[optB88-vdW//rev-vdW-DF2] (CH3)2NNH2 on CO/Ru(0001) at a precoverage of 9.8 CO/nm², supercell area of 1.02 nm² (remark: the same calculation in rev-vdW-DF2 missed its lab check on clean surfaces; the layer rearranges into a higher form than its reference, and a lower one may exist): adsorption energy (negative if bound) = -1.43 eV, change in adsorption energy from the clean surface (positive if weaker) = 0.37 eV
[hybrid DFT (HSE06)] polar orthorhombic zirconia, Na-on-Zr substitution: displacement of the Na atom from the lattice site (charge +1) = 0.24 Å
[PBEsol on r2SCAN geometries] Ti2CN [No. 141], Sc diffusion via vacancies, ordered alloy, substitutional on the Ti site, paired with a Ti vacancy (remark: the same calculation in r2SCAN missed its lab check; diffusion in real samples may be far faster): activation energy of diffusion with equilibrium vacancies (against bulk Ti) = 10.65 eV
[PBEsol on HSE06 geometries] GeO2 layer on the (001) surface of germanium, Ge dangling bond (backed by two Ge and one O) (charge 0; spin moment 1 μB; 0.8 Å into the Ge from the interface; nearest its centre are Ge at 0.0 Å, O at 1.8 Å and Ge at 2.5 Å) in a stack (remark: atoms' shifts narrowly missed their lab check; one small model of the interface): initial-state Ge 2p binding-energy shift caused by the defect (mean over 2 atoms 4.2 Å from the defect's centre) = 0.00 eV